AlGa2BAs4 [P3m1, #156] by DFT (PBEsol) (remark: without LO-TO splitting) -> maximum zone-center phonon frequency (no LO-TO splitting) 599 1/cm
In3BN3P [P3m1, #156], -2% biaxial strain in the (11-20) plane by N12 (remark: without LO-TO splitting) -> maximum zone-center phonon frequency (no LO-TO splitting) 979 1/cm
Cu3PO4 [P-3m1, #164] by r2SCAN+D3(BJ) (remark: without LO-TO splitting) -> maximum zone-center phonon frequency (no LO-TO splitting) 1040 1/cm
Tl2LaCsI6 [R3, #146] by hybrid DFT (HSE06) (remark: without LO-TO splitting) -> maximum zone-center phonon frequency (no LO-TO splitting) 125 1/cm
SrTe [P6_3/mmc, #194], at 4.5 GPa by DFT (PBEsol) (remark: without LO-TO splitting) -> maximum zone-center phonon frequency (no LO-TO splitting) 182 1/cm
AlPt2V [Fm-3m, #225] by PET-OMat-S (machine-learned potential) (remark: without LO-TO splitting) -> maximum zone-center phonon frequency (no LO-TO splitting) 255 1/cm
V2CuAl [I4/mmm] by DFT (PBEsol) (remark: without LO-TO splitting) -> maximum zone-center phonon frequency (no LO-TO splitting) 376 1/cm
Sn2Pb3S2Se3 [R3m, #160] by SevenNet-0 (machine-learned potential) (remark: without LO-TO splitting) -> maximum zone-center phonon frequency (no LO-TO splitting) 194 1/cm
LaTe2 [P2_1/c, #14] by DFT (PBEsol) (remark: without LO-TO splitting) -> maximum zone-center phonon frequency (no LO-TO splitting) 153 1/cm
AuAg2Rb3Cl6 [C2/m, #12] by DFT (PBEsol) (remark: without LO-TO splitting) -> maximum zone-center phonon frequency (no LO-TO splitting) 348 1/cm
AlMg2In3Y3La3 [Imm2, #44] by DFT (r2SCAN) (remark: without LO-TO splitting) -> maximum zone-center phonon frequency (no LO-TO splitting) 225 1/cm
SrSn2 [I41/amd] by SevenNet-0 (machine-learned potential) (remark: without LO-TO splitting) -> maximum zone-center phonon frequency (no LO-TO splitting) 149 1/cm